Compound  Symmetry  Case  Theory  Remark  Density of states within about 0.4 eV of the Fermi level [states/eV per atom]
V3Ag2SbS6  P31m  Cl-for-S substitution (3-fold site), 1 out of 18  HSEsol  -  0.393
V3W3N4  P4mm  neutral vacant N site (site 1 of 4), 40-atom host supercell  DFT-PBEsol  -  0.507
BaPdNiGa  R3m  -  rev-vdW-DF2  -  0.564
LaY2In9  P4/mmm  Ta-for-Y substitution, 1 out of 4  DFT-PBEsol  -  0.456
MoNi2Si2  P4/mbm  neutral Si-on-Mo antisite, 30-atom cell  DFT-r2SCAN  -  0.273
LaTa2Ir2  I4/mmm  Mn substituting for Ir, 1 in 10  DFT-HSE06  -  0.510
BaSiGe  P2/c  -  DFT-HSE06  -  0.156
Zr4GaSnN2  P-6m2  -  optB88-vdW  -  0.420
Nb2B3  C2/c  Al-for-B substitution (site 1 of 3), 1 out of 30  DFT-PBEsol  -  0.286
La6Bi3SbTe2  C2/m  -  DFT-PBEsol  doubtful: it relaxed to a cell whose proportions differ from the given one's by over 8%  0.407
Ba2MgAg3Zn4  P-4m2  neutral Zn self-interstitial, 30-atom host supercell  DFT-HSE06  -  0.463
SrRuCuO5  C2/c  neutral Ru-on-Cu antisite, 32-atom cell  r²SCAN+SOC  -  0.639
L21 NbNi2Sn  -  In-for-Sn substitution, 1 out of 8  DFT-r2SCAN  -  0.560
HfZr2Se3Te3  P3m1  Bi substituting for Te (site 3 of 3), 1 in 12  rVV10  -  0.320
Pt2Ni3Cu5  P-6m2  -  v2-sregTM  -  0.972
SnW2MoS8  Pmm2  P substituting for S (next to 1 Mo and 2 W), 1 in 16  BEEF-vdW  -  0.299
Ta3W2N5  Amm2  neutral Ta antisite on the W site (site 1 of 2), 50-atom host supercell  DFT-r2SCAN  -  0.320
Ba3Zr2TaO9  P-3m1  F-for-O substitution (next to 2 Zr), 1 out of 18  v2-sregTM  -  0.224
ordered Sn0.25Ge0.6875Si0.0625  P3m1  Pb-for-Sn substitution (site 3 of 4), 1 out of 12  DFT-HSE06  -  0.068
Ca3Cu7Ga2  C2/m  neutral Cu antisite on the Ga site, 36-atom host supercell  DFT-HSE06  -  0.378
Y2Ir4CuP3  P-4m2  neutral vacant Y site, 40-atom host supercell  r²SCAN+SOC  -  0.316
YRh4Si2  P42/mnm  Ga-for-Si substitution, 1 out of 8  optB88-vdW  -  0.672
Zr3Ti3Ge2P  P-62m  neutral vacant Ge site, 27-atom host supercell  DFT-PBEsol  -  0.638
RhCu  P4/nmm  neutral Cu vacancy, 32-atom cell  DFT-HSE06  -  0.596